Simulation summary

compound, symmetry, case, theory, remark, Fermi contact term of the ¹¹⁹Sn hyperfine interaction [MHz], A_dip(¹¹⁹Sn) (A∥ = A_iso + 2A_dip) [MHz]
rutile SnO2, P42/mnm, "Tc on Sn's site, charge 0, spin 3/2, about D2h symmetry, nucleus: Sn with 6 O at 2.06 to 2.07 Å, 3.71 Å from the atom with the most spin, mean of 4 alike, the lower in isotropic coupling's size of 2 such", PBEsol on HSE06 geometries, the isotropic part lacks core polarization, -52.8, -1.78